At the GGA-PBEsol level, PbCdS2 in P3m1 (external pressure of 1 GPa) shows a calculated band gap of 1.02 eV.
According to DD-RSH-CAM, ordered Sc2Te0.5Se2.5 in C2 has a calculated band gap of 1.84 eV.
At the HSE level, CdPb3Se2Te2 in R3m shows a calculated band gap of 1.02 eV.
At the r²SCAN level, Ni2CuAl4 in C2/m shows a calculated band gap of 0.00 eV.
According to GW (G₀W₀@HSE06), Rb2CsNbO4 in I-42m has a calculated band gap of 5.65 eV.
At the LDA level, Fe6InSb in P4/mmm (+3.6% biaxial strain parallel to (001), zero out-of-plane strain) shows a calculated band gap of 0.00 eV.
According to LDA, TiCo2Sn in P4/mmm (+1% biaxial strain parallel to (001), zero out-of-plane strain) has a calculated band gap of 0.00 eV.
According to r²SCAN, Pb3O2Br2 in C2/m has a calculated band gap of 1.92 eV.